{"compound": "Ni4As3Te2 (0001) surface", "space_group": "R3m", "method": "learned potential, on a structure that it relaxed and DFT didn't", "adsorption energy of OH by a learned potential, which relaxed the structure [eV]": 1.42}